Computed values

According to r²SCAN on HSE06 geometries, a defect pair of a gallium-for-indium substitution and a nitrogen-for-oxygen substitution in bixbyite indium oxide (charge 0, spin 1/2, on the In site with 6 O at a mean 2.19 Å, about C1 symmetry, nucleus: In with 5 O at 2.15 to 2.23 Å and 1 N at 2.18 Å, 2.18 Å from the atom with the most spin) (remark: the isotropic part lacks core polarization) has a Fermi contact hyperfine parameter a of ¹¹⁵In of -188 MHz and an axial hyperfine parameter b for indium-115 (with A∥ = a + 2b) of -2.56 MHz. According to HSE06 on r²SCAN geometries, an O atom (bonded to 1 Ga and 3 Zn; to 1 Ga and 2 Zn without the defect; 3.00 Å from the defect) at an O vacancy holding one H (charge +1; as H on metal; the missing O was bonded to 4 Zn; nearest metals Zn at 1.8 Å, Zn at 1.9 Å, Zn at 2.6 Å, Zn at 2.7 Å and Zn at 3.1 Å) in amorphous Ga-Zn-O with Ga:Zn = 1:5 (remark: such values missed their lab check; a learned potential made the glass) has a NQCC C_Q for ¹⁷O of 2.68 MHz. At the r2SCAN level, an ordered alloy with yttrium at a site fraction x = 1/4 on the aluminum sublattice of aluminum nitride in P6₃mc, no. 186 (WZ structure, P3m1 Al₃YN₄ cell, charge state q = 0, Y substituted on whole (0001) planes, tension ∥ [0001], other σij = 0) (remark: the cell distorts with no load, and only one orientation of that was followed; a plane has slipped, so the cell is no longer wurtzite) shows a true stress at 1% elongation of 3.57 GPa, a true stress at 2.5% elongation of 8.85 GPa, a true stress at 5% elongation of 17.2 GPa, a true stress at 7.5% elongation of 24.6 GPa, a true stress at 10% elongation of 30.2 GPa and a true stress at 12.5% elongation of 33.8 GPa. According to r²SCAN+rVV10, an isolated ZnO(0001) slab of 7 cation planes built from the P6_3mc wurtzite phase (2×2 cell, 2 OH⁻ on the positive face and 2 H⁺ on the negative face, 1 Be substituting Zn per 36 Å² cell, dopants in the outermost cation layer of the positive face) (remark: not checked against measurements) has an avg. effective CN of Be of 3.0, a mean beryllium bond length ⟨d⟩ of 1.601 Å, an average Bader charge on the beryllium atoms of 1.73 e and a mean change of the bond vectors well away from the dopants of 0.01 Å. According to r²SCAN+rVV10 with HSE06 band edges, a lead-for-aluminum substitution in cubic Al₄Sb₃As in P-43m, no. 215 (ordered phase of the alloy) (remark: spin-orbit coupling matters here, and is left out; a charge may not be stable; this method missed its lab check) has a transition level ε(0/-) measured from the VBM of 1.33 eV and a transition level ε(0/-) measured down from the CBM of 0.09 eV. At the rev-vdW-DF2 level, zinc incorporated at one Al lattice site 5.7 Å beneath the NiAl(100) surface (Al-terminated) shows a z(Zn) − z(top atoms of clean surface) of -5.73 Å, a Zn off-centering distance of 0.00 Å, a nearest Zn–Ni separation of 2.51 Å, a nearest Zn–Al separation of 2.86 Å, a q_Bader(Zn) of 0.12 e and a maximum displacement of the host atoms of 0.03 Å. At the G0W0@ωB97X-D3(BJ)//ωB97X-D3(BJ) level, gaseous ZnMe(dmp) (name: (3-dimethylaminopropyl)(methyl)zinc) shows a binding energy of occupied level 1, counted from the highest, with levels of like energy grouped of 8.4 eV. According to PBEsol, Sn_6 adsorbed on the (2×1) O/W(110) surface with 0.50 ML O in triply coordinated sites (minimum-energy configuration found, non-reacted with the surface) (remark: the same calculation in r2SCAN+rVV10 missed its lab check; a larger cell may hold a lower, longer shape; the flat form isn't level) has a splitting energy into 4-atom + 2-atom adsorbed clusters of 0.13 eV. According to PBE0-D3(BJ)//ωB97X-D3(BJ), the homogeneous gas reaction in which ScBr₃ and Ga(CH₃)₃ swap ligands to yield Sc(CH₃)Br₂ and Ga(CH₃)₂Br (remark: not checked against measurements) has an enthalpy of reaction at 298 K of 55.3 kJ/mol. According to r2SCAN, Hf diffusion along the (11-22)[1-100] symmetric tilt grain boundary in hcp Ru (remark: this method missed its lab check) has an activation energy Q for diffusion parallel to [1-100], incl. any defect formation of 4.23 eV, an activation energy Q for diffusion parallel to [11-2-3], incl. any defect formation of 3.70 eV, an activation energy in the easiest direction minus the bulk value of -1.16 eV and an Ea,gb(min) − Ea,bulk + ΔE_seg of -1.70 eV. At the r²SCAN-D4/SMD//B3LYP-D4 level, Si-Si scission of Si(OH)₃-SiH₂BH₃⁻ by HF₂⁻, aqueous phase, B:Si cluster model (microsolvated by 3 extra waters, 1 mol/L etchant, associative route) (remark: this method missed its lab check; the change with temperature is unreliable; continuum solvation is poor at so high a charge) shows a log10 of the per-bond transition state theory rate in s⁻¹ at 80 °C in 1 M etchant of -5.8. At the HSE06 on r²SCAN geometries level, the recoil ejection of O from the surface of bare tetragonal SrTiO3(001), TiO2-ended (kick along the outward normal to the O atom, which has 2 O-Sr and 2 O-Ti bonds to the surface and is outermost, 1.21 nm² cell at 0 K) (remark: not checked against measurements) shows an energy to remove a neutral O atom to infinity without relaxation of 8.45 eV. At the HISS + transition-state theory with a kT/h prefactor level, a threefold-coordinated Si atom with one dangling bond and three C neighbours, near the interface between SiO₂ and 4H-SiC(11-20) (0.8 Å into the 4H-SiC from interface 1, total charge 0, reaction: Si-H + H′2 → Si-H′ + HH′) (remark: one path at one site in one model; an end point may not be fully relaxed; the same calculation in HSE06 missed its lab check) shows a log10 of the zero-point-energy-corrected forward reaction frequency in Hz (s⁻¹) at 125 °C of -22.6 and a log10 of the zero-point-energy-corrected forward reaction frequency in Hz (s⁻¹) at 400 °C of -7.9. According to HSE06-D3(BJ)//r²SCAN+rVV10 with a CCSD(T) cluster correction, the etch step (*O)2SiF2 + HF(g) + MeOH(g) → (*O)SiF3 + *OH + CH3OH(g) (HF breaking the Si-O back bond, with MeOH as the proton's relay) on α-quartz SiO2(0001) with 9.7 geminal silanols per nm² (1.44 nm² cell) (remark: not checked against measurements) has a total adsorption energy of the two co-adsorbed reactants (negative for exothermic adsorption) of -1.34 eV, a reaction energy ΔEr (free reactants → free products) of 0.09 eV and a reaction energy from separated reactants to adsorbed products of -0.37 eV. At the ωB97M-V//ωB97X-D3(BJ) level, the gas-phase silylation Mo(CH2CHCH2)Cp(CO)2 + Si2Cl6 → Mo(SiCl3)Cp(CO)2 + SiCl3CH2CHCH2 shows an Eckart κ(T) for the highest transition state at T = 100 °C of 1, an Eckart κ(T) for the highest transition state at T = 200 °C of 1, an Eckart κ(T) for the highest transition state at T = 300 °C of 1 and an Eckart κ(T) for the highest transition state at T = 400 °C of 1. At the rev-vdW-DF2//r²SCAN+rVV10 level, Zr(NEtMe)4 adsorbed on hydroxylated β-Ga2O3(010), with 5.8 terminal OH and 5.8 bridging OH per nm² (coverage 0.49 per nm², reacted: ZrC12H34N4 (with H2 from the surface, on O)) (remark: not checked against measurements; other products may be lower) shows a reaction energy for chemisorption from the gas, with reaction at the surface (negative = exothermic) of -2.43 eV. At the HSE06 level, nitrogen vacancy near the SiO₂/GaN(1-100) interface (0.5 Å deep in GaN from interface 1, site coordinated by 3 Ga and 1 Si) (remark: one site in one model; the defect moves or rebonds away from this site; includes a wider rearrangement of the stack; this method missed its lab check) shows a disproportionation energy U_eff for 2 D^q → D^(q+1) + D^(q−1), q = +2 of -0.75 eV. At the r²SCAN+rVV10 level, the (001) surface of rutile (P42/mnm) GeO2 (bare, lowest termination found) (remark: not checked against measurements) shows a surface energy of 2.57 J m-2. At the PBEsol ΔSCF on r²SCAN+rVV10 geometries level, a C atom (in C2H5S; bonded to 3 H and C) of reacted EtSH (split into C2H5S (on Y) and H (on O)) on surface-hydroxylated bixbyite-structured Y₂O₃(111) bearing 3.1 bridge-bonded OH per nm² (adsorbate coverage of 0.52 per nm²) (remark: not checked against measurements; other products may be lower) shows an Eb(C 1s) − Eb(1s of C bonded to 3 H and C in gaseous EtSH) of -1.81 eV. At the r2SCAN level, Mg on Al's site next to N on O's site in alpha-Al2O3 in R-3c (in its lowest form at each charge) (remark: the supercell may bias an open shell's anisotropy; not checked against measurements) shows a dE_f/dε for biaxial strain in the (001) plane, tension positive, q = 0 of -167 meV/%, a strain derivative of the defect formation energy for uniaxial stress along [100] (tensile strain positive), charge state 0, minimum over defect orientations of -77 meV/% and a highest slope of formation energy vs. tensile strain among defect orientations, uniaxial stress along [100], charge 0 of -46 meV/%. According to PBEsol + Kubo-Greenwood, antisite disorder in ScSi in Cmcm (long-range order parameter 0.75, where 1 is ordered and 0 random, atoms at rest, averaged over directions) (remark: not checked against measurements; the lattice partly rebuilt itself on relaxing; a cell changed shape, which a film might not allow; not fully relaxed) has a ρ0 of 193 μΩ-cm. According to LAK on r²SCAN geometries, an O atom (neighbours Ga at 1.88 Å (which has 4 O), Zn at 2.01 Å (4 O), In at 2.38 Å (6 O), In at 2.51 Å (6 O); 3.45 Å from the defect) at an O vacancy holding one H (charge 0; as H on metal; the missing O was bonded to 4 In; nearest metals In at 2.1 Å, In at 2.1 Å, In at 2.1 Å, In at 2.6 Å and In at 2.9 Å) in amorphous In-Ga-Zn-O (In:Ga:Zn = 3:2:1) (remark: a learned potential made the glass; it may ionize in a larger cell; this form is never the stable one in HSE06) has a local s spin magnetization inside the PAW sphere of 0.010 electrons and a p-orbital spin population in the atom's PAW sphere of 0.088 electrons. At the HSE06 on r²SCAN geometries level, an In atom (bonded to 6 O; 3.57 Å from the defect) at interstitial H (charge -1; as a hydroxyl; nearest metals In at 2.6 Å, Zn at 2.6 Å, In at 2.6 Å, In at 2.9 Å and Zn at 2.9 Å) in amorphous In-Zn-O with In:Zn = 1:1 (remark: such values missed their lab check, which had only other elements; a learned potential made the glass; metals trap two of the electrons, and in HSE06 such forms are almost never as stable as charge +1; includes a lasting rearrangement of the glass; the sign means little, as η is near 1) shows a C_Q(¹¹⁵In) of 204 MHz. At the DD-RSH-CAM level, an interstitial oxygen atom in triclinic Ge₄SeS₃ in P-1, no. 2 (ordered phase of the alloy) (remark: a lower state may be missing; this method missed its lab check) shows a transition level ε(0/2-) measured from the VBM of 1.15 eV and a transition level ε(0/2-) measured down from the CBM of 0.42 eV. According to optB88-vdW//rev-vdW-DF2, Al(CH₃)₃* → Al(CH₃)₂* + CH₃* on rhodium(111) with a preadsorbed acac layer of 1.9 acac per nm² (1.57 nm² cell, acac: acetylacetonate) (remark: the same calculation in rev-vdW-DF2 missed its lab check on clean surfaces' barriers) has a transition-state level on the energy profile, with the gas-phase reactant as zero of -1.84 eV. According to r2SCAN, Mg on an interfacial Si site (coincidence interface, Si-terminated CoSi₂(111) / β-Si₃N₄(0001)) (A = 0.49 nm² per solute, coincidence lattice of 4:1 surface meshes, azimuthal rotation 0°, Si₃N₄ strained by -1.2% and -1.2%) (remark: not checked against measurements; an idealized interface, with no sites tried inside the Si3N4; depends on the coverage, as the cell is narrow; the fracture surfaces are metastable) has a surface segregation energy of a substitutional solute from bulk CoSi₂ onto the CoSi₂ fracture surface (< 0 when bound) of -0.96 eV. According to HSE06 on r²SCAN geometries, a Zn atom (bonded to 4 O; 3.46 Å from the defect) at interstitial H (charge +1; as a hydroxyl; nearest metals In at 2.5 Å, In at 2.6 Å, In at 2.8 Å, In at 2.9 Å and Ga at 3.1 Å) in amorphous In-Ga-Zn-O (In:Ga:Zn = 2:3:1) (remark: such values missed their lab check; a learned potential made the glass) has a ⁶⁷Zn quadrupole coupling constant (C_Q) of -34.3 MHz. According to optB88-vdW//rev-vdW-DF2, the CH₃CH₂OH* → CH₃CH₂O* + H* step on Mo(110) with a PhCH3 precoverage of 1.1 nm⁻² (slab area 1.75 × 10⁻¹⁴ cm² per cell) (remark: the same calculation in rev-vdW-DF2 missed its lab check on clean surfaces' barriers; the clean surface's cell may differ in width) has a difference in gas-referenced transition-state energy between the covered and clean surfaces (covered − clean) of 0.04 eV. At the rev-vdW-DF2 level, the band of the antisymmetric Ge-H stretch of GeH2 bonded to two Ge (one mode per cell) at the reacting site after the step Ge2H6(g) → Ge2H5* + H* (at neighbouring atoms of two dimers in one row (bare Si and bare Ge)) on bare Si(001) slab with the (2×1) reconstruction (computational cell 2.4 nm² in area) (remark: the product may have lower forms) shows a harmonic wavenumber of 2063 cm⁻¹. According to r2SCAN, an O atom (bonded to 4 In; 2.84 Å from the defect) at an O vacancy with one H 3.1 Å away (charge -1; as H on metal; the missing O was bonded to 4 In; the metals nearest to the vacant site are In at 1.7 Å, In at 1.9 Å, In at 2.2 Å, In at 3.1 Å and In at 3.7 Å) in amorphous In-Ga-Zn oxide (In:Ga:Zn = 10:1:1) (remark: not checked against measurements; a learned potential made the glass; it may ionize in a larger cell; metals trap two of the electrons, and in HSE06 such forms are almost never as stable as charge +1; without the cell's charged background, about 0.2 eV higher per unit of positive charge; with the core hole its sign may differ) has an initial-state O 1s binding energy relative to the average for oxygen in the defect-free film of 0.32 eV and an O 1s binding energy shift in the initial-state approximation, relative to the same atom without the defect of -0.10 eV. According to PBEsol ΔSCF on r²SCAN+rVV10 geometries, a surface Ti atom (bonded to 5 N, and to Al of the adsorbate; 0.1 Å below the adsorbate-free surface's top heavy atom) beside the adsorbed product of the step AlEt3 → AlEt2* + Et* on bare TiN(100) (coverage 0.86 per nm²) (remark: its lab check passed, but had no case like this; the product may have lower forms) has a ΔEB(Ti 2p3/2) relative to the substrate line of -0.16 eV. According to r2SCAN, an In atom (with a share of the trapped electrons; neighbours O at 2.15, 2.16, 2.21, 2.21 and 2.32 Å; nearest metal In at 2.96 Å; 2.12 Å from the defect) at an O vacancy (charge 0; the missing O was bonded to 4 In; nearest metals In at 1.8 Å, In at 2.1 Å, In at 2.2 Å, In at 2.8 Å and In at 3.5 Å) in amorphous In-Ga-Zn oxide (In:Ga:Zn = 4:1:1) (remark: such values missed their lab check, which had only other elements; a learned potential made the glass; includes a lasting rearrangement of the glass) has a C_Q(¹¹⁵In) of -204 MHz and a quadrupolar asymmetry parameter ηQ of 0.25.